First-principles data

H in Al–10000 ppm Sc at 105 °C by VASP (PBEsol) => E_bind (trap) 0.288 eV, log₁₀[Φ/(mol m⁻¹ s⁻¹ Pa^(−1/2))] -17.47
H in a dilute Rh–In alloy (10000 ppm In) subjected to +1.2 GPa at 141 °C by PBE (remark: positive pressure is hydrostatic tension) => E_bind (trap) 0.0327 eV